Relaxed structures from a DFT study of interstitial Cu in MgZnO2 (Pmc21)

They can include metastable forms and reference structures, such as a clean host or a free molecule. Learned potentials proposed many of the starting structures, and made any amorphous part.

A periodic cell (CuMg16O32Zn16, charge +1), relaxed in r2SCAN with forces of up to 0.18 eV/Å left:
65
Lattice="-6.5291 5.614 5.1527 -6.5291 5.614 -5.1527 -6.5291 -5.614 5.1527" pbc="T T T"
Mg -6.518 4.613 -2.609
Mg -9.663 4.744 -2.313
O -4.896 3.742 -1.979
O -8.092 3.704 -1.946
O -9.774 6.637 -1.928
Mg -9.745 0.914 -0.068
Mg -6.554 0.969 0.016
Mg -3.243 0.968 0.015
Zn -8.105 3.718 0.023
Zn -4.897 3.733 0.001
Mg -13.052 6.667 0.022
Mg -9.793 6.67 0.017
Zn -11.429 9.362 -0.004
Zn -11.423 3.762 0.051
O -11.426 1.816 0.36
O -13.088 4.74 0.443
O -9.76 4.745 0.436
O -4.898 1.84 0.581
O -8.187 1.864 0.606
O -6.512 4.68 0.632
O -11.422 7.504 0.65
O -13.071 10.297 0.579
O -6.654 -0.813 0.834
O -3.148 -0.817 0.827
Zn -11.436 1.624 2.271
Mg -13.086 4.689 2.445
Mg -9.758 4.695 2.435
Mg -9.804 -0.999 2.547
Zn -14.654 1.89 2.586
Zn -8.201 1.89 2.589
Zn -4.898 1.877 2.569
O -11.419 3.711 2.641
Mg -16.316 4.625 2.597
Mg -6.53 4.628 2.594
Zn -14.675 7.475 2.565
Zn -11.424 7.47 2.632
Mg -6.665 -0.867 2.849
O -4.9 -1.806 3.057
O -16.3 6.514 3.132
O -8.232 -1.911 3.213
O -13.038 0.876 3.16
O -9.823 0.88 3.162
O -6.548 1.026 3.229
O -14.642 3.774 3.17
O -8.205 3.777 3.165
O -4.895 3.751 3.174
O -13.059 6.496 3.191
O -9.786 6.498 3.19
Cu -11.39 2.903 4.245
Mg -6.574 -4.704 5.078
Zn -8.213 -1.902 5.182
Mg -13.078 0.91 5.162
Mg -9.763 0.898 5.168
Zn -14.646 3.76 5.16
Zn -8.216 3.753 5.157
O -14.659 1.883 5.74
O -8.186 1.878 5.742
O -16.318 4.685 5.735
O -8.133 -3.759 5.755
O -9.808 -0.943 5.789
O -11.416 1.865 5.768
Zn -11.432 4.113 6.127
Zn -14.7 1.863 7.717
Zn -11.417 1.828 7.834
O -13.071 0.905 8.278

A periodic cell (CuMg16O32Zn16, charge +1), relaxed in r2SCAN with forces of up to 0.14 eV/Å left:
65
Lattice="-6.5291 5.614 5.1527 -6.5291 5.614 -5.1527 -6.5291 -5.614 5.1527" pbc="T T T"
Mg -9.771 4.668 -2.523
Mg -6.518 4.661 -2.532
O -8.147 3.737 -1.976
O -4.929 3.704 -1.953
O -9.729 6.525 -1.916
Mg -9.863 0.895 -0.153
Mg -6.495 0.938 -0.042
Mg -13.041 0.973 0.046
Mg -3.242 0.963 0.01
Zn -11.384 3.722 0.033
Zn -4.888 3.747 0.018
Zn -8.136 3.785 0.007
Mg -9.759 6.57 0.049
Zn -11.427 9.351 0.028
Mg -13.002 6.476 0.178
O -8.199 1.818 0.424
O -11.375 1.842 0.62
O -4.891 1.853 0.593
O -9.763 4.687 0.643
O -6.509 4.731 0.589
O -11.39 7.478 0.625
O -13.03 4.609 0.671
O -13.02 10.331 0.656
Zn -8.592 1.514 2.206
Zn -4.745 1.838 2.543
Mg -6.438 4.853 2.532
Mg -9.842 -1.059 2.598
Mg -6.488 -0.989 2.609
Zn -14.671 1.874 2.587
Zn -11.484 1.885 2.596
Mg -16.293 4.613 2.561
Mg -13.041 4.602 2.63
Mg -9.774 4.698 2.608
Zn -14.674 7.479 2.593
Zn -11.409 7.46 2.606
O -16.326 6.5 3.075
O -13.046 6.494 3.147
O -4.856 -1.857 3.207
O -8.152 -1.832 3.174
O -9.922 0.806 3.249
O -13.066 0.919 3.191
O -14.683 3.737 3.216
O -11.376 3.746 3.2
O -4.904 3.754 3.17
O -9.769 6.559 3.204
O -6.364 0.836 3.312
O -8.076 4.014 3.257
Cu -7.036 2.532 3.39
Mg -13.046 0.994 5.142
Zn -8.142 -1.88 5.158
Mg -9.773 0.941 5.218
Zn -14.682 3.748 5.201
Zn -11.411 3.761 5.188
Zn -8.167 3.817 5.305
O -11.409 1.875 5.733
O -8.123 1.871 5.745
O -8.153 -3.752 5.763
O -9.775 -0.948 5.761
O -14.665 1.872 5.784
O -16.318 4.71 5.78
O -13.049 4.716 5.792
O -9.807 4.725 5.816
Zn -11.399 1.923 7.703
Zn -14.663 1.889 7.765
O -13.003 1.026 8.387

A periodic cell (CuMg16O32Zn16, charge +3, atomic moments summing to 1.9 μB), relaxed in r2SCAN:
65
Lattice="-6.5291 5.614 5.1527 -6.5291 5.614 -5.1527 -6.5291 -5.614 5.1527" pbc="T T T"
Mg -6.571 4.616 -2.644
O -8.19 3.695 -2.054
O -4.918 3.846 -1.994
O -9.79 6.455 -1.947
Mg -9.791 0.838 -0.135
Zn -11.52 3.797 -0.13
Zn -8.063 3.798 -0.131
Mg -13.036 0.983 0.002
Mg -6.547 0.983 0.003
Zn -4.899 3.763 -0.014
Mg -9.791 6.538 0.025
Zn -11.408 9.316 -0.007
Mg -3.262 1.083 0.079
Mg -13.002 6.535 0.064
O -13.062 10.314 0.531
O -4.947 1.898 0.625
O -13.041 4.674 0.637
O -6.542 4.673 0.637
O -11.396 7.453 0.631
O -11.279 1.922 0.69
O -8.305 1.923 0.691
O -9.791 4.557 0.754
Cu -9.792 2.809 1.745
Mg -6.483 -0.998 2.51
Mg -3.262 -0.979 2.481
Mg -9.792 -0.934 2.548
Zn -14.683 7.428 2.5
Zn -14.755 1.878 2.596
Zn -4.826 1.875 2.595
Mg -13.045 4.645 2.59
Mg -6.537 4.645 2.591
Zn -11.458 7.584 2.602
Zn -11.677 1.724 2.786
Zn -7.906 1.725 2.787
Mg -9.791 4.968 2.82
O -11.285 3.674 3.045
O -8.296 3.675 3.047
O -4.863 -1.919 3.1
O -9.792 1.059 3.074
O -16.319 6.497 3.086
O -8.137 -1.768 3.159
O -13.212 0.813 3.244
O -6.37 0.814 3.243
O -14.676 3.741 3.168
O -4.906 3.74 3.167
O -13.055 6.536 3.186
O -9.79 6.774 3.279
Zn -8.156 -1.85 5.139
Mg -9.791 0.964 5.135
Zn -14.705 3.701 5.146
Mg -13.109 0.92 5.217
Zn -11.424 3.748 5.158
Zn -8.16 3.749 5.158
O -11.445 1.864 5.646
O -8.137 1.863 5.645
O -9.792 4.744 5.625
O -9.792 -0.903 5.699
O -16.321 4.67 5.741
O -13.052 4.7 5.685
O -8.106 -3.716 5.779
O -14.715 1.838 5.784
Mg -9.791 -1.001 7.672
Zn -11.425 1.813 7.654
Zn -14.653 1.971 7.755
O -13.055 0.922 8.338

A periodic cell (CuMg16O32Zn16, charge +2, atomic moments summing to 0.9 μB), relaxed in r2SCAN with forces of up to 0.17 eV/Å left:
65
Lattice="-6.5291 5.614 5.1527 -6.5291 5.614 -5.1527 -6.5291 -5.614 5.1527" pbc="T T T"
Mg -9.811 4.683 -2.554
Mg -6.502 4.659 -2.588
O -8.155 3.769 -2.078
O -4.908 3.74 -1.991
O -9.791 6.541 -1.952
Mg -9.936 0.783 -0.556
Mg -6.54 0.953 -0.091
Zn -8.158 3.796 -0.081
Mg -3.267 0.998 0.044
Zn -11.365 3.719 0.023
Zn -4.946 3.715 -0.023
Mg -9.746 6.577 0.012
Zn -11.383 9.344 0.028
Mg -12.999 0.986 0.061
O -8.324 1.815 0.095
Mg -12.904 6.466 0.195
O -11.207 1.801 0.643
O -4.953 1.853 0.609
O -9.76 4.693 0.615
O -6.55 4.682 0.618
O -11.337 7.498 0.634
O -12.981 10.341 0.61
O -13.013 4.586 0.654
Cu -9.257 1.491 1.608
Zn -14.636 7.519 2.536
Mg -6.5 -0.951 2.583
Zn -14.708 1.867 2.594
Zn -4.886 1.863 2.592
Mg -13.067 4.618 2.612
Mg -9.774 4.696 2.592
Mg -6.499 4.68 2.597
Zn -11.353 7.48 2.61
Mg -9.788 -1.012 2.661
Zn -11.545 1.923 2.729
O -16.338 6.474 2.68
O -8.119 -1.87 3.137
O -13.036 6.525 3.071
O -4.879 -1.888 3.195
O -13.083 0.898 3.179
O -14.702 3.745 3.211
O -11.398 3.778 3.17
O -8.148 3.812 3.24
O -4.871 3.757 3.187
O -9.753 6.541 3.233
O -9.786 0.941 3.289
O -6.432 0.862 3.332
Zn -7.944 1.962 3.535
Zn -8.103 -1.91 5.106
Mg -13.092 0.939 5.145
Zn -14.688 3.752 5.209
Zn -11.438 3.813 5.157
Zn -8.152 3.932 5.295
Mg -9.824 0.923 5.423
O -9.782 -1.016 5.621
O -11.483 1.908 5.643
O -8.08 1.887 5.596
O -8.122 -3.763 5.77
O -14.671 1.875 5.777
O -13.069 4.746 5.764
O -9.825 4.737 5.793
O -16.294 4.82 5.788
Mg -9.773 -1.119 7.559
Zn -11.527 1.941 7.594
Zn -14.656 1.846 7.762
O -12.991 0.93 8.393

A periodic cell (CuMg16O32Zn16, charge +2, atomic moments summing to 1 μB), relaxed in r2SCAN with forces of up to 0.12 eV/Å left:
65
Lattice="-6.5291 5.614 5.1527 -6.5291 5.614 -5.1527 -6.5291 -5.614 5.1527" pbc="T T T"
Mg -6.511 4.621 -2.666
O -8.143 3.744 -2.045
O -4.881 3.765 -1.987
O -9.76 6.478 -2.044
Zn -8.156 3.663 -0.109
Mg -9.868 6.568 -0.109
Mg -9.764 0.93 -0.012
Mg -6.519 0.93 -0.013
Mg -13.033 0.974 0.001
Mg -3.248 0.969 -0.019
Zn -11.433 3.746 -0.015
Zn -4.872 3.745 -0.007
Mg -13.048 6.603 -0.004
Zn -11.343 9.339 0.051
O -4.89 1.867 0.546
O -13.022 10.301 0.499
O -11.389 1.87 0.55
O -8.14 1.859 0.567
O -13.029 4.729 0.61
O -11.41 7.47 0.606
O -9.765 4.713 0.671
O -6.55 4.732 0.689
Cu -8.145 5.598 1.664
Mg -3.246 -0.991 2.483
Zn -14.669 1.84 2.529
Zn -11.434 1.835 2.525
Zn -4.847 1.831 2.526
Zn -8.139 1.921 2.537
Zn -14.669 7.461 2.541
Mg -9.792 -0.875 2.606
Mg -6.496 -0.874 2.605
Mg -13.101 4.65 2.579
Mg -16.247 4.65 2.58
Zn -11.417 7.487 2.578
Mg -10.017 4.573 2.716
Mg -6.274 4.592 2.74
O -8.144 3.947 3.001
O -13.049 0.863 3.108
O -9.722 6.51 3.125
O -4.878 -1.843 3.158
O -8.144 -1.722 3.218
O -9.767 1.006 3.175
O -6.515 1.006 3.174
O -14.673 3.684 3.211
O -11.568 3.662 3.22
O -4.723 3.663 3.219
O -16.299 6.523 3.169
O -13.039 6.521 3.169
Mg -12.947 0.963 5.042
Mg -9.766 0.989 5.15
Zn -8.142 3.773 5.099
Zn -8.148 -1.807 5.212
Zn -14.665 3.719 5.182
Zn -11.469 3.718 5.201
O -9.793 4.687 5.648
O -8.146 -3.724 5.685
O -8.142 1.916 5.7
O -9.802 -0.887 5.762
O -14.671 1.682 5.803
O -11.402 1.852 5.762
O -16.265 4.677 5.795
O -13.07 4.679 5.794
Zn -11.396 1.879 7.737
Zn -14.654 2.08 7.928
O -13.067 0.911 8.311

A periodic cell (CuMg40O80Zn40, charge +1), relaxed in r2SCAN:
161
Lattice="13.0582 0 0 6.5291 5.614 -10.3053 6.5291 11.228 5.1527" pbc="T T T"
Mg 13.047 4.655 -7.758
Mg 6.578 4.681 -7.684
Mg 9.815 4.668 -7.74
Mg 16.296 4.682 -7.659
Zn 8.167 7.481 -7.732
Zn 11.43 7.491 -7.746
Zn 14.686 7.482 -7.724
Zn 17.947 7.481 -7.709
Mg 9.789 10.227 -7.744
Mg 13.059 10.287 -7.722
Mg 16.326 10.269 -7.736
Mg 19.589 10.26 -7.735
O 13.047 6.521 -7.156
O 14.689 9.37 -7.163
O 6.537 6.549 -7.116
O 9.803 6.535 -7.134
O 16.318 6.552 -7.096
O 11.431 9.375 -7.138
O 17.956 9.371 -7.147
O 21.221 9.364 -7.145
O 16.356 12.14 -7.126
O 19.596 12.136 -7.134
O 22.835 12.124 -7.017
O 13.238 12.078 -6.903
Zn 11.81 13.293 -6.751
Zn 4.929 3.714 -5.207
Zn 11.429 3.736 -5.156
Zn 14.659 3.714 -5.183
Mg 13.043 6.544 -5.19
Mg 9.8 6.555 -5.164
Zn 8.169 9.347 -5.156
Zn 14.709 9.339 -5.19
Zn 17.962 9.365 -5.157
Mg 16.37 12.188 -5.159
Mg 19.601 12.187 -5.162
Zn 17.956 14.98 -5.169
Zn 21.209 14.978 -5.15
Zn 8.197 3.736 -5.13
Mg 6.542 6.571 -5.149
Mg 16.329 6.56 -5.109
Zn 11.435 9.327 -5.149
Zn 14.719 14.976 -5.137
Mg 9.782 12.151 -5.04
Mg 13.22 12.071 -4.896
Zn 24.482 15.169 -4.929
O 16.333 4.636 -4.669
O 11.501 13.105 -4.675
O 6.535 4.679 -4.594
O 13.061 4.684 -4.554
O 11.427 7.449 -4.567
O 8.178 7.471 -4.579
O 14.665 7.463 -4.634
O 17.974 7.487 -4.597
O 16.317 10.315 -4.571
O 19.606 10.318 -4.572
O 17.986 13.101 -4.564
O 21.224 13.098 -4.559
O 16.342 15.943 -4.558
O 19.583 15.935 -4.573
O 9.81 4.693 -4.535
O 13.074 10.205 -4.47
O 9.809 10.279 -4.525
O 14.784 13.117 -4.499
O 13.127 15.968 -4.496
O 22.793 15.97 -4.485
Mg 16.331 4.569 -2.715
Zn 14.624 7.492 -2.675
Zn 4.91 1.855 -2.611
Zn 8.168 1.868 -2.579
Zn 11.428 1.873 -2.562
Zn 14.701 1.869 -2.594
Mg 6.531 4.636 -2.62
Mg 13.057 4.648 -2.584
Mg 9.794 4.654 -2.563
Zn 8.173 7.477 -2.596
Zn 11.413 7.458 -2.585
Zn 17.974 7.486 -2.6
Mg 9.796 10.23 -2.556
Mg 16.321 10.267 -2.604
Mg 19.599 10.27 -2.606
Zn 11.455 13.089 -2.568
Zn 17.973 13.089 -2.571
Zn 21.205 13.092 -2.569
Mg 13.07 10.198 -2.511
Zn 14.772 13.114 -2.518
O 16.283 6.471 -2.266
O 17.961 9.377 -2.052
O 11.444 14.975 -2.065
O 4.898 3.74 -2.023
O 8.155 3.748 -1.993
O 11.428 3.753 -1.981
O 14.703 3.753 -2.013
O 6.545 6.507 -2.042
O 9.786 6.525 -1.961
O 13.056 6.521 -1.978
O 11.421 9.333 -1.964
O 14.726 9.326 -1.97
O 8.15 9.353 -1.978
O 9.82 12.137 -2.032
O 13.09 12.121 -2.042
O 19.598 12.126 -1.969
O 14.726 14.988 -1.965
O 17.959 14.97 -1.993
O 21.195 14.968 -2.009
O 16.36 12.117 -1.942
Mg 16.164 6.462 -0.362
Mg 6.521 6.557 -0.078
Zn 17.945 9.402 -0.071
Mg 3.276 0.969 -0.02
Mg 6.524 0.97 -0.012
Mg 9.778 0.991 0.013
Mg 13.075 0.989 0.013
Zn 11.42 3.745 0.008
Zn 14.679 3.738 -0.019
Zn 4.892 3.762 -0.027
Zn 8.145 3.758 0.003
Mg 9.773 6.573 0.007
Mg 13.021 6.558 -0.011
Zn 8.14 9.348 0.01
Zn 11.414 9.349 0.02
Zn 14.72 9.335 0.016
Mg 9.798 12.168 -0.035
Mg 13.079 12.165 -0.037
Mg 16.344 12.169 0.027
Mg 19.588 12.172 0
O 17.85 7.442 0.155
O 14.697 7.425 0.548
O 11.44 13.063 0.538
O 1.654 1.876 0.586
O 4.897 1.888 0.571
O 8.145 1.881 0.587
O 11.427 1.861 0.597
O 3.248 4.725 0.567
O 6.509 4.725 0.61
O 9.785 4.701 0.597
O 13.06 4.693 0.598
O 8.12 7.463 0.604
O 11.41 7.47 0.595
O 9.776 10.306 0.597
O 13.074 10.295 0.578
O 16.336 10.295 0.637
O 19.563 10.297 0.617
O 14.698 13.07 0.575
O 17.969 13.084 0.6
O 21.231 13.065 0.568
Cu 17.116 7.091 1.763
Zn 8.215 7.483 2.582
Zn 11.439 7.486 2.579
Zn 14.634 7.503 2.558
Mg 6.554 10.323 2.583
Mg 9.794 10.273 2.573
Mg 13.067 10.282 2.561
Mg 16.337 10.277 2.605
O 11.435 9.371 3.143
O 8.155 9.363 3.174
O 14.698 9.361 3.158
O 9.803 12.147 3.158
O 13.063 12.146 3.165
O 16.323 12.149 3.193
O 19.605 12.175 3.193
O 17.992 9.518 3.335

A periodic cell (CuMg40O80Zn40, charge +3, atomic moments summing to 1.9 μB), relaxed in r2SCAN:
161
Lattice="13.0582 0 0 6.5291 5.614 -10.3053 6.5291 11.228 5.1527" pbc="T T T"
Mg 6.547 4.658 -7.785
Mg 16.306 4.659 -7.782
Zn 17.955 7.467 -7.767
Mg 9.815 4.667 -7.691
Mg 13.039 4.665 -7.692
Zn 8.181 7.492 -7.748
Zn 11.427 7.506 -7.727
Zn 14.669 7.492 -7.745
Mg 9.801 10.289 -7.728
Mg 13.047 10.29 -7.728
Mg 16.313 10.254 -7.73
Mg 19.594 10.254 -7.73
O 6.536 6.529 -7.192
O 16.315 6.529 -7.19
O 17.954 9.34 -7.197
O 14.672 9.369 -7.155
O 21.234 9.368 -7.156
O 9.8 6.541 -7.117
O 13.052 6.539 -7.116
O 11.424 9.386 -7.131
O 16.348 12.111 -7.128
O 19.564 12.112 -7.128
O 13.043 12.192 -7.128
O 22.864 12.19 -7.127
Zn 4.897 3.776 -5.199
Zn 8.138 3.778 -5.173
Zn 14.715 3.773 -5.17
Mg 6.532 6.581 -5.204
Mg 16.319 6.579 -5.203
Zn 17.951 9.342 -5.208
Zn 8.169 9.359 -5.17
Zn 14.677 9.359 -5.169
Mg 13.063 12.178 -5.151
Mg 16.336 12.164 -5.165
Mg 19.577 12.165 -5.165
Zn 11.426 3.808 -5.116
Mg 9.792 6.592 -5.148
Mg 13.06 6.59 -5.147
Zn 11.422 9.357 -5.144
Mg 22.848 12.177 -5.149
Zn 14.797 14.93 -5.068
Zn 21.121 14.93 -5.066
Zn 17.955 14.971 -5.147
Zn 24.486 14.983 -5.117
O 13.089 15.915 -4.656
O 22.825 15.917 -4.653
O 6.523 4.717 -4.569
O 16.328 4.715 -4.568
O 8.151 7.483 -4.565
O 14.7 7.483 -4.564
O 17.954 7.471 -4.607
O 16.329 10.292 -4.584
O 19.577 10.292 -4.584
O 11.427 13.116 -4.611
O 14.703 13.056 -4.557
O 17.956 13.087 -4.573
O 21.21 13.056 -4.555
O 9.792 4.691 -4.534
O 13.06 4.69 -4.532
O 11.426 7.476 -4.547
O 9.789 10.312 -4.545
O 13.058 10.312 -4.546
O 16.36 15.945 -4.503
O 19.554 15.944 -4.504
Zn 4.898 1.895 -2.577
Zn 8.123 1.905 -2.601
Zn 14.728 1.903 -2.6
Mg 6.522 4.675 -2.594
Mg 16.33 4.674 -2.592
Mg 9.75 4.765 -2.56
Mg 13.104 4.763 -2.558
Zn 8.131 7.524 -2.584
Zn 11.428 7.517 -2.564
Zn 14.722 7.525 -2.584
Zn 17.955 7.469 -2.634
Mg 9.787 10.286 -2.576
Mg 13.065 10.287 -2.578
Mg 16.333 10.279 -2.632
Mg 19.577 10.279 -2.632
Zn 11.428 13.109 -2.596
Zn 14.686 13.092 -2.579
Zn 17.959 13.092 -2.611
Zn 21.231 13.092 -2.577
Zn 11.425 2.177 -2.353
O 11.426 15.003 -2.054
O 4.897 3.764 -1.99
O 8.172 3.758 -1.996
O 14.681 3.756 -1.995
O 6.523 6.548 -1.977
O 16.33 6.548 -1.978
O 9.769 6.615 -1.955
O 13.085 6.615 -1.954
O 11.426 9.401 -1.979
O 17.955 9.373 -2.004
O 16.332 12.136 -1.987
O 19.583 12.136 -1.987
O 9.805 12.159 -1.982
O 13.051 12.161 -1.983
O 14.696 14.98 -2.01
O 21.216 14.979 -2.008
O 11.426 3.971 -1.93
O 8.128 9.411 -1.943
O 14.723 9.412 -1.943
O 17.956 14.937 -1.914
Zn 17.954 9.271 -0.086
Mg 16.247 12.235 -0.065
Mg 19.664 12.232 -0.065
Mg 3.278 0.964 0.013
Mg 6.517 0.963 0.013
Mg 9.792 0.975 0.005
Mg 13.06 0.973 0.002
Zn 4.898 3.757 0.001
Zn 8.147 3.762 0.004
Zn 14.705 3.76 0.005
Mg 6.531 6.566 -0.011
Mg 9.787 6.613 0.016
Mg 13.067 6.613 0.016
Mg 16.322 6.565 -0.012
Zn 8.198 9.359 0.009
Zn 11.426 9.379 -0.011
Zn 14.65 9.359 0.009
Mg 9.816 12.217 -0.016
Mg 13.037 12.218 -0.017
Zn 11.426 3.845 0.096
O 11.427 1.901 0.5
O 1.628 1.867 0.55
O 4.897 1.881 0.589
O 8.165 1.869 0.552
O 3.267 4.712 0.605
O 6.526 4.713 0.606
O 9.762 4.738 0.605
O 13.09 4.738 0.605
O 8.133 7.519 0.607
O 11.427 7.514 0.596
O 14.722 7.52 0.607
O 17.955 7.479 0.593
O 9.778 10.344 0.607
O 13.074 10.346 0.609
O 11.427 13.126 0.589
O 14.671 13.115 0.582
O 21.239 13.112 0.584
O 17.956 12.945 0.725
O 16.422 10.389 0.764
O 19.489 10.386 0.762
Cu 17.954 11.24 1.792
Zn 8.206 7.416 2.592
Zn 14.648 7.42 2.592
Zn 4.894 7.487 2.558
Zn 11.427 7.482 2.587
Mg 9.852 10.282 2.576
Mg 12.999 10.282 2.577
Mg 6.766 10.148 2.802
Mg 16.085 10.152 2.803
O 17.953 9.542 3.052
O 16.415 12.111 3.101
O 19.492 12.108 3.099
O 8.339 9.273 3.24
O 14.513 9.275 3.242
O 11.425 9.356 3.179
O 9.779 12.148 3.181
O 13.074 12.148 3.181

A periodic cell (CuMg40O80Zn40, charge +2, atomic moments summing to 1 μB), relaxed in r2SCAN:
161
Lattice="13.0582 0 0 6.5291 5.614 -10.3053 6.5291 11.228 5.1527" pbc="T T T"
Mg 6.534 4.66 -7.771
Mg 13.054 4.658 -7.772
Mg 16.323 4.658 -7.788
Mg 9.793 4.671 -7.736
Zn 8.162 7.475 -7.745
Zn 11.423 7.473 -7.744
Zn 14.677 7.481 -7.732
Zn 17.965 7.484 -7.737
Mg 9.792 10.209 -7.732
Mg 13.077 10.219 -7.727
Mg 19.565 10.219 -7.728
Mg 16.32 10.272 -7.729
O 6.531 6.52 -7.156
O 13.053 6.518 -7.154
O 16.323 6.519 -7.189
O 9.791 6.539 -7.129
O 11.435 9.355 -7.133
O 14.706 9.35 -7.141
O 17.935 9.352 -7.142
O 21.207 9.357 -7.132
O 13.164 12.076 -7.061
O 16.322 12.143 -7.117
O 19.48 12.075 -7.06
O 22.853 12.095 -7.08
Zn 4.907 3.753 -5.204
Zn 8.157 3.778 -5.158
Zn 11.435 3.776 -5.158
Zn 14.687 3.751 -5.203
Mg 6.529 6.57 -5.187
Mg 9.793 6.575 -5.152
Mg 13.057 6.568 -5.186
Mg 16.323 6.557 -5.211
Zn 14.699 9.352 -5.16
Zn 17.942 9.353 -5.161
Mg 16.323 12.192 -5.15
Zn 14.695 14.979 -5.159
Zn 17.944 14.982 -5.162
Zn 21.233 14.967 -5.153
Zn 24.47 14.97 -5.156
Zn 8.154 9.338 -5.143
Zn 11.429 9.335 -5.144
Mg 9.795 12.13 -5.085
Mg 13.115 12.149 -5.08
Mg 19.529 12.149 -5.08
O 22.851 15.974 -4.655
O 6.515 4.709 -4.559
O 13.077 4.707 -4.56
O 16.325 4.687 -4.612
O 8.15 7.46 -4.555
O 11.436 7.458 -4.554
O 14.698 7.465 -4.604
O 17.946 7.466 -4.605
O 16.321 10.32 -4.565
O 11.441 13.083 -4.633
O 21.205 13.081 -4.635
O 13.028 15.922 -4.613
O 16.32 15.932 -4.564
O 19.616 15.919 -4.615
O 9.796 4.701 -4.547
O 9.793 10.271 -4.531
O 13.063 10.281 -4.536
O 19.578 10.282 -4.535
O 14.71 13.109 -4.545
O 17.934 13.111 -4.546
Zn 4.907 1.864 -2.605
Zn 14.691 1.863 -2.604
Zn 8.116 1.981 -2.578
Zn 11.474 1.98 -2.578
Mg 16.323 4.621 -2.647
Mg 6.502 4.708 -2.583
Mg 9.792 4.699 -2.57
Mg 13.085 4.707 -2.584
Zn 8.142 7.481 -2.569
Zn 11.437 7.48 -2.568
Zn 14.701 7.484 -2.636
Zn 17.941 7.482 -2.638
Mg 9.793 10.242 -2.565
Mg 13.052 10.257 -2.579
Mg 16.322 10.291 -2.613
Mg 19.589 10.258 -2.579
Zn 11.439 13.089 -2.597
Zn 14.707 13.109 -2.558
Zn 17.942 13.113 -2.558
Zn 21.209 13.088 -2.599
O 11.425 14.976 -2.057
O 21.221 14.975 -2.057
O 4.896 3.746 -2.008
O 14.692 3.746 -2.01
O 8.137 3.837 -1.977
O 11.449 3.838 -1.98
O 16.321 6.503 -2.037
O 9.789 6.568 -1.963
O 8.152 9.365 -1.976
O 11.432 9.364 -1.974
O 14.709 9.366 -2.003
O 17.934 9.364 -2.004
O 9.795 12.141 -2.028
O 13.065 12.138 -1.997
O 19.583 12.139 -1.997
O 14.687 14.992 -2.001
O 17.957 14.993 -2
O 9.794 1.156 -1.898
O 6.482 6.572 -1.931
O 13.101 6.572 -1.933
O 16.325 12.136 -1.95
Mg 16.319 6.438 -0.113
Zn 14.641 9.467 -0.078
Zn 18.004 9.469 -0.078
Mg 3.265 0.961 -0.022
Mg 6.532 0.972 -0.022
Mg 13.055 0.974 -0.023
Zn 4.908 3.724 -0.021
Zn 14.677 3.723 -0.024
Zn 8.144 3.807 0.01
Zn 11.44 3.809 0.004
Mg 6.484 6.611 0.032
Mg 9.792 6.598 0.004
Mg 13.097 6.61 0.029
Zn 8.175 9.369 -0.001
Zn 11.41 9.371 0.002
Mg 9.796 12.194 -0.037
Mg 13.054 12.213 -0.017
Mg 16.324 12.247 0.007
Mg 19.595 12.213 -0.017
Mg 9.793 1.083 0.069
O 1.633 1.853 0.571
O 4.897 1.853 0.572
O 8.124 1.921 0.59
O 11.463 1.923 0.586
O 3.263 4.654 0.607
O 6.488 4.745 0.617
O 9.792 4.729 0.608
O 13.097 4.744 0.615
O 8.132 7.491 0.6
O 11.452 7.492 0.601
O 9.792 10.328 0.599
O 13.056 10.333 0.594
O 19.59 10.332 0.594
O 11.421 13.102 0.556
O 14.681 13.114 0.589
O 17.967 13.113 0.589
O 21.229 13.101 0.557
O 14.833 7.535 0.683
O 17.803 7.539 0.687
O 16.324 10.364 0.687
Cu 16.318 8.431 1.672
Zn 8.203 7.494 2.578
Zn 11.384 7.495 2.579
Mg 9.794 10.279 2.573
Mg 13.084 10.264 2.557
Mg 19.565 10.266 2.557
Mg 16.325 10.592 2.724
Zn 5.024 7.311 2.844
Zn 14.564 7.303 2.841
O 14.829 9.303 3.027
O 17.823 9.309 3.032
O 11.449 9.372 3.15
O 8.14 9.371 3.151
O 13.086 12.133 3.155
O 19.564 12.136 3.154
O 9.798 12.151 3.157
